Computed values

| Crystal | Symmetry | Case | Theory | Result |
|---|---|---|---|---|
| B1 AsY | - | - | r2SCAN | density of states within about 0.2 eV of the Fermi level 0.077 states/eV per atom; Drude plasma energy (mean over directions) 1.751 eV; resistivity times mean free path, ρλ (mean over directions) 99.94 10⁻¹⁶ Ω m² |
| cubic NbW3 | Pm-3m | - | PBE | density of states within about 0.2 eV of the Fermi level 1.476 states/eV per atom; mean Fermi velocity 3.416 10⁵ m/s |
| Ti2CS | P63/mmc | -1% biaxial strain in the (0001) plane | PBEsol | density of states within about 0.2 eV of the Fermi level 0.223 states/eV per atom; energy relative to the unstrained cell 2.963 meV/atom; mean in-plane stress, positive in tension -4.091 GPa |
| L12 Pt3Sn | Pm-3m | pressurized to 2 GPa | PBEsol | density of states within about 0.2 eV of the Fermi level 0.293 states/eV per atom; mean Fermi velocity 3.148 10⁵ m/s; Drude plasma energy (mean over directions) 2.392 eV; resistivity times mean free path, ρλ (mean over directions) 30.04 10⁻¹⁶ Ω m² |